Calculated properties

With HSE06@PBE, we obtain for a (001) film of CaCl$_{2}$ (t ≈ 10 Å, outermost Ca atoms replaced with Sr) an electron affinity χ of 1.26 eV.

Calculations on the (010) surface of TaNbO5 in P21/m (9.6 Å film) with DFT-PBE yield an electron affinity χ of 4.14 eV.